C₃NNb₂V₂ in R3̄m by HSE => D(E) averaged from about 0.2 eV below to about 0.2 eV above E_F 0.276 states/eV per atom, Voigt–Reuss–Hill shear modulus 194.5 GPa, Young's modulus (Voigt–Reuss–Hill average) 487.8 GPa, C11 598.3 GPa, C12 187.7 GPa, C13 205.8 GPa
AuPt₃Zn₄ in P4/mmm, +0.5% uniaxial strain parallel to [100] by r²SCAN => D(E) averaged from about 0.2 eV below to about 0.2 eV above E_F 0.227 states/eV per atom, strain energy 0.136 meV atom⁻¹, uniaxial stress (+ tensile, − compressive) 0.732 GPa
AgHf₃Mn₂ in P4/mmm by rev-vdW-DF2 => D(E) averaged from about 0.2 eV below to about 0.2 eV above E_F 0.760 states/eV per atom
S₃Zr₂ in C2/m, -2.25% uniaxial strain parallel to [100] by rSCAN => D(E) averaged from about 0.2 eV below to about 0.2 eV above E_F 0.450 states/eV per atom